Compound & Symmetry & Method & Remark & Theoretical binding energy of the exciton that the optical gap counts [eV] \\
\hline
Al34 H6 N36 & Cm & the Wannier-Mott model (on r2SCAN's masses and permittivity) & by the Wannier-Mott model & 0.24 \\
Ge2 Ho1 Na1 Te4 & Pbam & the Wannier-Mott model (on r2SCAN's masses and permittivity) & by the Wannier-Mott model; 4f levels left out & 0.03 \\